Task: estimate the PBEsol+DMFT at 600 K with a fixed double counting result for tetragonal Mn2B (space group I4/mcm) (double counting: fixed, bands: pbesol, kelvin: 600).
Answer: magnetic-ion contribution to the states at the poorer edge of the DMFT gap (0 if there is no gap or a wide band sets it) 0.00 % and mean persistent Mn moment (DMFT) 0.60 μB

Task: estimate the the RPA on the spins' coupling (on r2SCAN+U's orbitals) result for orthorhombic CuNb2O6 (space group Pbcn) (remark: too small to rank the orders).
Answer: energy of antiparallel relative to parallel spins in the random phase approximation -2 meV per magnetic atom

Q: What does r2SCAN+rVV10 give for the (010) surface of BNO4 (space group Pbcm)?
A: The VBM depth below vacuum is 8.74 eV.

Q: What does r2SCAN give for Cu2ZrRuO6 (space group Ibca)?
A: The maximum local magnetic moment is 1.02 μB, the magnetic polarization J is 0.00 T and the lowest energy among non-FM spin configurations, referenced to FM is -66 meV per magnetic atom.

Task: estimate the G0W0@HSE06 result for cubic Sc2GeSe4 (space group Fd-3m).
Answer: minimum direct G0W0 band gap (HSE06 starting point) 1.51 eV and G0W0 offset of the lowest direct gap above the band gap (HSE06 starting point) 0.05 eV

Q: What does r2SCAN give for trigonal Mn4Co4Ni (space group P-3m1)?
A: The calculated band gap Eg is 0.00 eV.

Task: estimate the a learned potential, on a structure that the potential relaxed and DFT didn't result for ZrW2O7 (space group Cm).
Answer: volume after relaxation with a machine-learning interatomic potential instead of DFT 13.53 Å^3/atom, MLIP formation energy (MLIP-relaxed structure, no DFT relaxation) -2.512 eV atom⁻¹ and ML-potential decomposition energy (negative if stable, structure relaxed by the potential and not by DFT) 138 meV/atom

Q: What does r2SCAN+rVV10 give for AsF5 (space group I4/m)?
A: The calculated density is 3.87 g/cm3, the energy above the lowest-energy combination of other phases is 25 meV/atom and the cohesive energy of the solid is 3.47 eV atom⁻¹.

Task: estimate the r2SCAN result for NbSn (space group C2/m) (no spin).
Answer: calculated density 8.12 g/cm3, cohesive energy of the solid 4.94 eV atom⁻¹ and N(EF) 0.745 per eV per atom

Q: What does r2SCAN give for MoFe3Al6Si2 (space group C222) (no spin)?
A: The average volume per atom is 12.8 Å^3/atom.

Q: What does r2SCAN+rVV10 give for Cu2Ge2Te3 (space group C2221)?
A: The ΔHf is -0.05 eV atom⁻¹.

Task: estimate the r2SCAN result for tetragonal CaMg5Ni2O8 (space group I4/mmm).
Answer: net magnetization 0.00 Bohr magnetons per atom

Task: estimate the r2SCAN+rVV10 result for Pd2HfTaSe6 (space group C2/m).
Answer: ΔHf -0.85 eV atom⁻¹

Q: What does r2SCAN+U give for ZnNiFeGaO5 (space group Pm)?
A: The incompressibility is 154 GPa.

Q: What does r2SCAN+rVV10 give for monoclinic ScAl4Bi4 (space group P2/m)?
A: The energy above the lowest-energy combination of other phases is 44 meV/atom, the cohesive energy of the solid is 3.44 eV atom⁻¹ and the N(EF) is 0.25 per eV per atom.

Task: estimate the r2SCAN+rVV10 result for rhombohedral FeIn2Se3S (space group R-3m).
Answer: maximum local magnetic moment 3.29 μB, magnetic polarization J 0.00 T and lowest energy among non-FM spin configurations, referenced to FM -18 meV per magnetic atom

Q: What does r2SCAN+rVV10 give for Be2SiC2 (space group P-4m2)?
A: The average volume per atom is 8.1 Å^3/atom.

Task: estimate the r2SCAN+rVV10 result for triclinic BiCuVO6 (space group P-1).
Answer: average volume per atom 13.0 Å^3/atom

Q: What does r2SCAN+rVV10 give for trigonal TeSe2 (space group P-3m1)?
A: The incompressibility is 31 GPa.

Q: What does r2SCAN give for Gd2NF3 (space group Ibam)?
A: The spin-spiral energy gain over the lowest collinear state is 0.0 meV per magnetic atom, the canting angle from collinear alignment of the spin spiral's closest spins that rotate relative to each other is 0.00 deg and the magnitude of the spin-spiral wave vector q is 0 ° per nm.

Q: What does r2SCAN+U give for monoclinic YNiNbO5 (space group Pc)?
A: The calculated density is 5.68 g/cm3 and the energy above the lowest-energy combination of other phases is 56 meV/atom.

Q: What does r2SCAN give for skutterudite FeAs3?
A: The shear modulus G is 78 GPa and the modulus of elasticity in tension is 188 GPa.

Q: What does r2SCAN give for GaHf2O4 (space group R-3m)?
A: The ΔHf is -2.88 eV atom⁻¹.

Q: What does r2SCAN+U+rVV10 give for trigonal MnGeTeO6 (space group P312)?
A: The average volume per atom is 10.9 Å^3/atom.